Calculated properties

[r2SCAN meta-GGA] Ba4Pd2Au in I-42d: reflectance (450 nm) = 41 %, reflectance (550 nm) = 32 %, reflectance (633 nm) = 48 %, reflectance (650 nm) = 50 %
[r2SCAN meta-GGA] Zr2NiBi in P21/m: resistivity times mean free path along worst axis = 50.3 ×10⁻¹⁶ Ω m²
[r²SCAN+U] Cs2Cu2Si8O19 in P21/m: magnetic moment = 0.00 μB/atom
[r2SCAN meta-GGA] Zr2Pd9Ag in P4/mmm: absorption of a small sphere in water (400 to 700 nm) = 10 μm²/μm³, absorption of a small sphere in water (700 to 1350 nm) = 4.5 μm²/μm³
[r2SCAN meta-GGA] LiLa2Ir4Ge3 in P-4m2: wavelength (dip in reflectance) = 670 nm, reflectance (dip in reflectance) = 46 %
[r²SCAN+rVV10] C5H5O4Cl in P-1: electrons per atom (filled shells, Cl 3p) = 5.0, band centre from the valence band top (filled shells, Cl 3p) = -2.62 eV
[r2SCAN meta-GGA] Sc2Fe2Al in Immm: bulk modulus = 84 GPa
[r²SCAN+rVV10] Sc3Bi2Te in C2/m: calculated band gap with spin-orbit coupling = 0.00 eV